{"compound": "diamond cubic Si", "space_group": "Fd-3m", "system": "Au on Si's site next to interstitial Mn, charge +1, spin 3/2, about C3v symmetry, nucleus: Si with 4 Si at 2.35 to 2.37 Å, 6.08 Å from the atom with the most spin, mean of 6 alike", "method": "HSE06", "remark": "may be spin-contaminated; sensitive to the k-mesh; the isotropic part lacks core polarization", "isotropic part of the ²⁹Si hyperfine tensor [MHz]": 4.79, "anisotropic ²⁹Si hyperfine constant b (A∥ = a + 2b) [MHz]": 1.26}
{"compound": "3C-SiC", "space_group": "F-43m", "system": "Mn on Si's site, 3C polytype, charge +1, spin 1, about Td symmetry, nucleus: Si with 4 C at 1.88 to 1.89 Å, 5.34 Å from the atom with the most spin, mean of 12 alike", "method": "HSE06", "remark": "may be spin-contaminated; the isotropic part lacks core polarization", "isotropic part of the ²⁹Si hyperfine tensor [MHz]": -0.78, "anisotropic ²⁹Si hyperfine constant b (A∥ = a + 2b) [MHz]": -0.10}
{"compound": "beta-silicon nitride", "system": "C–Mg defect pair (C_Si–Mg_Si), charge -1, spin 1/2, about C1 symmetry, nucleus: Si with 4 N at 1.70 to 1.74 Å, 1.7 Å from the atom with the most spin", "method": "HSE06", "remark": "the isotropic part lacks core polarization", "isotropic part of the ²⁹Si hyperfine tensor [MHz]": 28.4, "anisotropic ²⁹Si hyperfine constant b (A∥ = a + 2b) [MHz]": -0.79}
{"compound": "sinoite (disilicon dinitride oxide)", "system": "vanadium-for-Si substitution, charge -2, spin 3/2, about C1 symmetry, nucleus: Si with 1 O at 1.64 Å and 3 N at 1.65 to 1.76 Å, 3.28 Å from the atom with the most spin", "method": "PBEsol on HSE06 geometries", "remark": "the isotropic part lacks core polarization", "isotropic part of the ²⁹Si hyperfine tensor [MHz]": -21.6, "anisotropic ²⁹Si hyperfine constant b (A∥ = a + 2b) [MHz]": -0.61}